Calculated properties

DFT (PBE) predicts that the (100) surface plane of Ga<sub>6</sub>P<sub>3</sub>Sb<sub>2</sub>As (space group #5) (6.1 Å thin film) has a surface energy of 0.53 J m-2.